Cs₂Ag₃H₅ [C2/m] by DFT (r2SCAN) => harmonic average of the effective mass of holes over crystal directions 1.256 m_e
Li₃ClIBr [Cc] by DFT (r2SCAN) (remark: doubtful) => harmonic average of the effective mass of holes over crystal directions 1.682 m_e